First-principles data

The (11$\bar{2}$0) facet of ordered Li$_{3}$As$_{0.5}$Sb$_{0.5}$ in P$\bar{6}$m2 (slab thickness = 6.7 Å) was studied in PBEsol, where its IP equals 4.2 eV. The (001) surface of Zn2ZrF8 in C2/m (4.3 Å film) was studied in HSE06, where its IP equals 9.9 eV.